Task: estimate the r2SCAN result for the recoil ejection of OH from the surface of hydroxylated MgO(111), with 13.1 bridging OH per nm² (kick along the outward normal to the group OH as a whole, which has 3 O-Mg bonds to the surface and whose O lies 0.96 Å below the highest atom, 0.91 nm² cell at 0 K).
Answer: pre-kick mean O-Mg bond length to the surface 2.02 Å, O–H distance inside the group before the recoil kick 0.96 Å, net Bader charge on the group before the kick -0.85 e, net atomic charge from Bader analysis of the O atom about to be kicked -1.47 e and pre-recoil average Bader net charge of the magnesium atoms bonded to it 1.67 e